InGa<sub>2</sub>N<sub>3</sub> (Imm2), biaxially strained by -1% in the (100) plane by DD-PBE0 → computed band gap 1.78 eV
Cd<sub>2</sub>OSe (Pnma) by SOGGA → computed band gap 0.00 eV